HSE06 hybrid DFT gives the (1 1 0) face of ScHfCoZn [P4mm, #99] (thickness t = 9.0 Å) a density of states N(E) averaged over approximately E_F ± 0.2 eV of 0.425 states/eV per atom, a spin polarisation near the Fermi level of 31.70 % and a highest spin magnetic moment among all atomic sites of 1.750 μB.
r2SCAN meta-GGA gives the (1 0 0) face of YZnRhGe₂ [I4̄m2, #119] (thickness t = 4.0 Å) a density of states N(E) averaged over approximately E_F ± 0.2 eV of 0.462 states/eV per atom.
DFT (PBEsol) predicts that the (101̄1) face of Pd₆Ga₈Al [R3̄, #148] (thickness t = 11.7 Å) has a density of states N(E) averaged over approximately E_F ± 0.2 eV of 0.331 states/eV per atom.
HSE06 hybrid DFT predicts that VRh₅ [Cmmm, #65] has a density of states N(E) averaged over approximately E_F ± 0.2 eV of 0.519 states/eV per atom.
r2SCAN meta-GGA gives a (110)-oriented film of TaNbSi (~9 Å thick ({112} of the parent tetragonal lattice)) a density of states N(E) averaged over approximately E_F ± 0.2 eV of 0.687 states/eV per atom.
DFT-LDA predicts that TaNi2Ga [Fm-3m] has a density of states N(E) averaged over approximately E_F ± 0.2 eV of 0.547 states/eV per atom and a mean Fermi speed of 3.640 10⁵ m/s.
r2SCAN meta-GGA predicts that the (100) surface of Sc5GeTe5 [C2/m] (18.1 Å film) has a density of states N(E) averaged over approximately E_F ± 0.2 eV of 0.395 states/eV per atom.
BEEF-vdW predicts that ZrNiBi [Cmcm, #63] has a density of states N(E) averaged over approximately E_F ± 0.2 eV of 0.615 states/eV per atom.
r2SCAN meta-GGA gives Sc5Ag4In [P4/mmm] a density of states N(E) averaged over approximately E_F ± 0.2 eV of 0.724 states/eV per atom.
DFT (PBEsol) gives the (101̄0) face of FeIrGa [P6̄2m, #189] (thickness t = 4.1 Å) a density of states N(E) averaged over approximately E_F ± 0.2 eV of 1.027 states/eV per atom, a spin polarisation near the Fermi level of -31.04 % and a highest spin magnetic moment among all atomic sites of 2.849 μB.
vdW-DF-C09 predicts that the (11-20) surface of Ta3WC3 [R3m] (4.6 Å film) has a density of states N(E) averaged over approximately E_F ± 0.2 eV of 0.504 states/eV per atom.
r2SCAN meta-GGA gives the (311) surface of L12 PdCu3 [Pm-3m] (6.6 Å film) (remark: doubtful) a density of states N(E) averaged over approximately E_F ± 0.2 eV of 0.341 states/eV per atom.
r2SCAN+rVV10 predicts that the (101) surface of Ta4Ir5Zn [P4/mmm] (11.4 Å film) has a density of states N(E) averaged over approximately E_F ± 0.2 eV of 0.675 states/eV per atom.
PBEsol+SOC predicts that the (1 1 0) face of CrMn₂Si [Fm3̄m, #225] (thickness t = 3.9 Å) (remark: doubtful) has a density of states N(E) averaged over approximately E_F ± 0.2 eV of 0.835 states/eV per atom, a highest spin magnetic moment among all atomic sites of 1.801 μB and a highest atom-resolved orbital moment m_L in absolute value of 0.016 μB.
DFT (PBEsol) predicts that L12 Fe₃Pt has a density of states N(E) averaged over approximately E_F ± 0.2 eV of 1.181 states/eV per atom, a mean Fermi speed of 2.950 10⁵ m/s, a spin polarisation near the Fermi level of -31.49 % and a highest spin magnetic moment among all atomic sites of 2.556 μB. Experimentally, it has an ordered moment of 2.7 μB (ordered fcc, for Fe).
r2SCAN+D3(BJ)-ATM+SOC predicts that a free-standing 2D crystal of Nb₃S₄ [P3̄m1, #164] (1 monolayer) has a density of states N(E) averaged over approximately E_F ± 0.2 eV of 0.259 states/eV per atom.
HSE06 hybrid DFT predicts that the (100) surface of Pd5Zn2Al [I4/mmm] (8.0 Å film) has a density of states N(E) averaged over approximately E_F ± 0.2 eV of 0.253 states/eV per atom.
MS-PBEl predicts that the (110) surface of Mg5La2Y [I4/mmm] (12.9 Å film) has a density of states N(E) averaged over approximately E_F ± 0.2 eV of 0.982 states/eV per atom.
vdW-DF3-opt2 gives the (0 0 1) face of delta-Cr (thickness t = 6.2 Å) a density of states N(E) averaged over approximately E_F ± 0.2 eV of 1.192 states/eV per atom.
optB88-vdW gives the (1 1 0) face of CrNi₄ [I4/m, #87] (thickness t = 7.8 Å) a density of states N(E) averaged over approximately E_F ± 0.2 eV of 1.564 states/eV per atom.
r2SCAN+SOC predicts that the (0 1 0) face of ZrTi₂Nb₆ [C2/m, #12] (thickness t = 9.2 Å) has a density of states N(E) averaged over approximately E_F ± 0.2 eV of 1.359 states/eV per atom.
HSE06 hybrid DFT predicts that the (101) surface of Mn3Co7 [P4/mmm] (7.2 Å film) (remark: not the ground state; doubtful: the run may have ended in a false, metastable or unconverged electronic or spin state) has a density of states N(E) averaged over approximately E_F ± 0.2 eV of 0.262 states/eV per atom and a spin polarisation near the Fermi level of -1.19 %.
HISS gives the (1 1 0) face of Nb₂Ru₃In [P4/mmm, #123] (thickness t = 4.5 Å) a density of states N(E) averaged over approximately E_F ± 0.2 eV of 0.633 states/eV per atom.
DFT (PBEsol) predicts that SrZnRhSn₂ [P4/nmm, #129] (remark: doubtful) has a density of states N(E) averaged over approximately E_F ± 0.2 eV of 0.471 states/eV per atom.